Computed values

Crystal & Space group & Case & Functional & Remark & Result \\
\hline
CaLaZn$_4$ & F-43m, No. 216 & - & AM05 & - & density of states within about 0.2 eV of the Fermi energy 0.495 states/eV per atom \\
Mo$_2$AlNi & Cmmm, No. 65 & - & PBEsol+SOC & doubtful & density of states within about 0.2 eV of the Fermi energy 0.761 states/eV per atom \\
Sn$_2$PbSi & I-42d, No. 122 & uniaxial strain ε = +2% along [110] & LDA & - & density of states within about 0.2 eV of the Fermi energy 0.105 states/eV per atom \\
SrIrCuZn & R3m, No. 160 & - & HSEsol & - & density of states within about 0.2 eV of the Fermi energy 0.309 states/eV per atom; average electron speed at the Fermi level 6.229 10⁵ m/s \\